Calculations on gamma-TiAl in P4/mmm (at 4 GPa) with PBEsol yield a volume of 15.3 Å³ per atom.
With revPBE+D3(BJ), we obtain for zinc-blende AlP in F-43m a volume of 20.0 Å³ per atom.
With PBEsol, we obtain for WTaC2 in Pmm2, #25 a calculated Eg of 0.00 eV.
Calculations on GaCu2 in I4/mmm, #139 (on the lattice of ScCu2) with r2SCAN yield a DOS near EF (about ±0.2 eV) of 0.301 states/eV per atom and a ⟨vF⟩ of 10.57 10⁵ m/s.